Computed values

With r2SCAN meta-GGA, we obtain for PdYCa [C2/m] a magnetisation of 0.015 T and a spin polarisation at Fermi level of -3 %.
Calculations on RbPu2O7 [Imma] with r2SCAN meta-GGA yield a magnetisation of 0.21 T.
With r²SCAN+rVV10, we obtain for K2(O2)Cl2 [P-3m1] a magnetisation of 0.15 T.
With r²SCAN+U, we obtain for Ti4La3O12 [Amm2] a magnetisation of 0.049 T and a spin polarisation at Fermi level of 98 %.
With r2SCAN meta-GGA, we obtain for Ag3F4 [I4/mmm] a magnetisation of 0.11 T and a spin polarisation at Fermi level of -71 %.
With r2SCAN meta-GGA, we obtain for VU2Tl3S6 [C2/m] a magnetisation of 0.30 T.
With r2SCAN meta-GGA, we obtain for Ru5Si3 [Cm] a magnetisation of 0.020 T and a spin polarisation at Fermi level of -6 %.
With r²SCAN+rVV10, we obtain for CeLa3K4S8 [R-3m] a magnetisation of 0.026 T.
Calculations on KRbAs [Pmma] with r²SCAN+rVV10 yield a magnetisation of 0.034 T and a spin polarisation at Fermi level of -100 %.
With r²SCAN+rVV10, we obtain for Cr2Se2BrCl [Pmm2] a magnetisation of 0.52 T.
Calculations on Co7Sb2O12 [C2] with r²SCAN+U yield a magnetisation of 0.15 T.
With r2SCAN meta-GGA, we obtain for YRu2 [Fd-3m] a magnetisation of 0.070 T and a spin polarisation at Fermi level of -44 %.
Calculations on V3MnRh4 [Pmc21] with r2SCAN meta-GGA yield a magnetisation of 0.098 T and a spin polarisation at Fermi level of 1 %.
Calculations on SnCuRhNi [F-43m] with r2SCAN meta-GGA yield a magnetisation of 0.039 T and a spin polarisation at Fermi level of 0.0 %.
With r2SCAN meta-GGA, we obtain for In2RhGd [Cmcm] a magnetisation of 0.99 T and a spin polarisation at Fermi level of 16 %.
Calculations on Co3CaP2 [C2/m] with r2SCAN meta-GGA yield a magnetisation of 0.34 T and a spin polarisation at Fermi level of 23 %.
With r2SCAN meta-GGA, we obtain for Rb7N12Cl [R-3] a magnetisation of 0.17 T and a spin polarisation at Fermi level of 100 %.
Calculations on Mn2O3F [Amm2] with r²SCAN+U yield a magnetisation of 1.36 T and a spin polarisation at Fermi level of 100 %.
Calculations on PbFCl-type CeOBr with r²SCAN+rVV10 yield a magnetisation of 0.19 T.
With r2SCAN meta-GGA, we obtain for ScHf2Zn9 [R-3m] a magnetisation of 0.11 T and a spin polarisation at Fermi level of -10 %.
With r2SCAN meta-GGA, we obtain for half-Heusler SnPtMn a magnetisation of 0.77 T and a spin polarisation at Fermi level of -26 %. In the lab, it shows a saturation moment per atom of 1.17 μB (ground state).
Calculations on U2AcCs3Te6 [C2/m] with r²SCAN+rVV10 yield a magnetisation of 0.14 T.
With r²SCAN+U, we obtain for VMgBaF7 [P2_1/c] a magnetisation of 0.18 T.
With r2SCAN meta-GGA, we obtain for Cu4Pt5Ni [P4/mmm] a magnetisation of 0.16 T and a spin polarisation at Fermi level of -29 %.